Crystal, Space group, Case, Method, Remark, Result
Ge3N4, I-43d, -2.4% uniaxial strain along [110], MACE-MPA-0 (machine-learned potential), -, strain energy 5.014 meV per atom; longitudinal stress in uniaxial tension (+) or compression (−) -5.587 GPa
bcc iron, -, +1.5% uniaxial strain parallel to [110], PET-OMat-S (machine-learned potential), -, strain energy 1.684 meV per atom; longitudinal stress in uniaxial tension (+) or compression (−) 3.126 GPa
Cs2KInI6, Fm-3m, +1.2% biaxial strain in the (001) plane, DFT (PBE), -, strain energy 1.496 meV per atom; mean in-plane normal stress in the tension-positive convention 0.403 GPa
CdH2O2, -, "nanosheet, under an in-plane biaxial strain of -2%", PET-OMat-S (machine-learned potential), -, "strain energy 3.758 meV per atom; average in-plane stress σ2D (+ tensile, − compressive) -1.399 N/m"
LaZn5, P6/mmm, "-2.4% biaxial strain in the (0001) plane, other dimensions held", DFT (PBEsol), doubtful, strain energy 14.34 meV per atom
orthorhombic Ni5Pt, Pmmm, -3% uniaxial strain parallel to [001], MEAM (force field), -, strain energy 8.108 meV per atom; longitudinal stress in uniaxial tension (+) or compression (−) -7.839 GPa
scheelite-type sodium perrhenate, -, "biaxial ε∥ = +2.4%, (001) plane", WC, -, strain energy 2.228 meV per atom; mean in-plane normal stress in the tension-positive convention 1.072 GPa
double perovskite LiO6ReSr2, Fm-3m, "[111] axis strained by +3%, remaining dimensions unchanged", PET-MAD-S 1.6 (machine-learned potential), -, strain energy 6.446 meV per atom; longitudinal stress in uniaxial tension (+) or compression (−) 5.528 GPa
monoclinic H2NiO5S, C2/c, +2% uniaxial strain parallel to [001], SevenNet-0 (machine-learned potential), -, strain energy 0.907 meV per atom; longitudinal stress in uniaxial tension (+) or compression (−) 1.473 GPa
tetragonal ordered Ta0.5Nb0.5Ru3, P4/mmm, "[100] axis strained by +1.5%, remaining dimensions unchanged", r2SCAN meta-GGA, doubtful, strain energy 3.669 meV per atom
In3Al2As5, Cm, +3% biaxial strain in the (100) plane, MACE-MPA-0+D3(BJ) (machine-learned potential), -, strain energy 14.93 meV per atom; mean in-plane normal stress in the tension-positive convention 3.001 GPa
orthorhombic Cd2GeO8PbZn2, Pmm2, shear strain of +4.5% between the [100] and [010] directions, PET-OMAD-S (machine-learned potential), -, strain energy 2.981 meV per atom; shear stress component 1.668 GPa
trigonal ordered Hg0.5Zn0.5Se, P3m1, "biaxial ε∥ = +1.6%, (10-10) plane", DFT-LDA, -, strain energy 3.640 meV per atom; mean in-plane normal stress in the tension-positive convention 1.480 GPa
rock-salt lanthanum nitride, -, +2.4% uniaxial strain parallel to [001], MACE-MPA-0 (machine-learned potential), -, strain energy 4.147 meV per atom; longitudinal stress in uniaxial tension (+) or compression (−) 2.869 GPa
monoclinic GeN8Si2Sn3, Pm, "biaxial ε∥ = -0.75%, (001) plane", DFT (PBE), -, strain energy 1.144 meV per atom; mean in-plane normal stress in the tension-positive convention -1.602 GPa
L12 NbRu3, -, "biaxial ε∥ = -0.8%, (001) plane", CHGNet 0.3.0 (machine-learned potential), -, strain energy 0.001 meV per atom; mean in-plane normal stress in the tension-positive convention -0.054 GPa
GaAlN2, P3m1, "+2% uniaxial strain along [11-20], other dimensions held", PET-MAD-S 1.6 (machine-learned potential), -, strain energy 5.023 meV per atom; longitudinal stress in uniaxial tension (+) or compression (−) 7.166 GPa
tetragonal AuMgPd6, P4/mmm, "biaxial ε∥ = +1.5%, (110) plane", EAM (force field), -, strain energy 4.221 meV per atom; mean in-plane normal stress in the tension-positive convention 2.861 GPa
monoclinic O7ScSi2Y, C2, "biaxially strained by +2% in the (001) plane, cell otherwise fixed", CHGNet 0.3.0 (machine-learned potential), -, strain energy 9.129 meV per atom; mean in-plane normal stress in the tension-positive convention 5.630 GPa
WP2, Cmc21, "+2.4% biaxial strain in the (001) plane, other dimensions held", PET-MAD-S 1.6 (machine-learned potential), -, strain energy 21.88 meV per atom; mean in-plane normal stress in the tension-positive convention 9.601 GPa
alpha-silicon nitride, -, "biaxial ε∥ = -3%, (0001) plane", PET-OMAD-S+D3(BJ) (machine-learned potential), -, strain energy 27.09 meV per atom; mean in-plane normal stress in the tension-positive convention -13.80 GPa
hexagonal Al3Ga3La2Pd4, P6/mmm, "biaxial ε∥ = -1%, (10-10) plane", PET-OMat-S (machine-learned potential), -, strain energy 2.240 meV per atom; mean in-plane normal stress in the tension-positive convention -1.914 GPa
Hf3P2S3, P-62m, +3.6% uniaxial strain along [11-20], SevenNet-l3i5 (machine-learned potential), -, strain energy 12.06 meV per atom; longitudinal stress in uniaxial tension (+) or compression (−) 5.503 GPa
tetragonal CSi3, P-4m2, "biaxial ε∥ = +2.4%, (001) plane", SevenNet-0 (machine-learned potential), doubtful: it relaxed to a cell whose proportions differ from the given one's by over 8%, strain energy 6.665 meV per atom; mean in-plane normal stress in the tension-positive convention 3.127 GPa
cubic strontium titanate, Pm-3m, "biaxial ε∥ = +1.5%, (001) plane", r2SCAN meta-GGA, -, strain energy 6.128 meV per atom; mean in-plane normal stress in the tension-positive convention 5.464 GPa
α-gallium oxide, -, -1.2% uniaxial strain parallel to [0001], MACE-MPA-0 (machine-learned potential), -, strain energy 1.133 meV per atom; longitudinal stress in uniaxial tension (+) or compression (−) -3.025 GPa
rhombohedral GeMg2O6Ti, R3, "biaxial ε∥ = +0.5%, (0001) plane", MACE-MPA-0 (machine-learned potential), -, strain energy 0.648 meV per atom; mean in-plane normal stress in the tension-positive convention 1.975 GPa
rhombohedral AuIn2, R3m, -0.75% uniaxial strain parallel to [0001], PET-OMAD-S (machine-learned potential), -, strain energy 0.222 meV per atom; longitudinal stress in uniaxial tension (+) or compression (−) -0.402 GPa
orthorhombic GeLi8O8Si, Amm2, -0.5% uniaxial strain parallel to [010], PET-MAD-S 1.6 (machine-learned potential), -, strain energy 0.129 meV per atom; longitudinal stress in uniaxial tension (+) or compression (−) -0.884 GPa
tetragonal LaLiO7V2, I-4m2, +1% uniaxial strain parallel to [110], DFT (PBEsol), -, strain energy 0.796 meV per atom; longitudinal stress in uniaxial tension (+) or compression (−) 1.984 GPa
orthorhombic Fe4PdPt3, Cmmm, "biaxial ε∥ = -0.5%, (010) plane", EAM (force field), -, strain energy 0.574 meV per atom; mean in-plane normal stress in the tension-positive convention -1.417 GPa
hexagonal AgCs3O, P6_3/mmc, "biaxial ε∥ = -3%, (10-10) plane", DFT (PBEsol), -, strain energy 5.549 meV per atom; mean in-plane normal stress in the tension-positive convention -0.755 GPa